DFT results

compound  case  method  remark  average angle between the molecular tails and the surface normal [degrees]
pristine W(110)  ordered monolayer of the thiol C7H8S (R-SH → RS* + ½ H2, R = benzyl), coverage 4.04 molecules nm⁻², 2 per surface cell  rev-vdW-DF2  this kind of calculation missed its lab check; such tilts were far too large  44
bare (101) surface of anatase TiO2  ordered monolayer of the carboxylic acid C12H24O2 (R-COOH → RCOO* + H*, R = undecyl, H* on a surface anion), coverage 3.45 molecules nm⁻², 2 per surface cell  rev-vdW-DF2  this kind of calculation missed its lab check; such tilts were far too large  52.5